DFT results

trigonal Nb3ZrBi2P2 (P3m1) | DFT (PBEsol) | lowest optical-branch frequency at the BZ center (negative for an imaginary mode) 72.29 cm-1